Simulation summary

Within r²SCAN+rVV10//rev-vdW-DF2, the reaction Al(CH3CH(CH2)CH3)2* + Ni(tmeda)Cl2* → Al(CH3CH(CH2)CH3)2Cl* + Ni(tmeda)Cl* on Al-terminated Ni2Al3(10-11) (tmeda: tetramethylethylenediamine) (remark: this method puts whole depositions too far uphill) is found to have a reaction energy for separately adsorbed reactants and products of -0.35 eV.
the H-transfer step from adsorbed CHCHCCHCHCHO to the Rh(100) surface, CHCHCCHCHCHO* → CHCHCCHCHCO* + H* was studied in optB88-vdW//rev-vdW-DF2 (remark: not checked against measurements), where its reaction energy for separately adsorbed reactants and products equals -0.42 eV.
Within r²SCAN+rVV10//rev-vdW-DF2, the surface reaction Al(CH₃)₃(ads) + MoF₅(ads) → Al(CH₃)₃F(ads) + MoF₄(ads) on Mo(110) (remark: this method puts whole depositions too far uphill) is found to have a reaction energy for separately adsorbed reactants and products of -0.37 eV.
Within RPBE//rev-vdW-DF2, the reaction HCN* → CH* + N* on Al-terminated NiAl(100) (remark: not checked against measurements) is found to have a reaction energy for separately adsorbed reactants and products of -0.83 eV.
Within optB88-vdW//rev-vdW-DF2, the reaction CH3OH* → CH3O* + H* on Ir(211) precovered with 1.6 (MeCp) per nm² (1.82 nm² cell) (remark: not checked against measurements) is found to have a reaction energy for separately adsorbed reactants and products of -0.74 eV.
Within rev-vdW-DF2, the dissociation of adsorbed AlH into adsorbed Al and adsorbed H on Al/Ru-terminated RuAl(110) (remark: this method puts whole depositions too far uphill) is found to have a reaction energy for separately adsorbed reactants and products of -0.24 eV.
AlH₂(CH₃O)* → AlH(CH₃O)* + H* on the Al-terminated D0₂₃ ZrAl₃(110) surface was studied in rev-vdW-DF2 (remark: this method puts whole depositions too far uphill), where its reaction energy for separately adsorbed reactants and products equals 0.12 eV.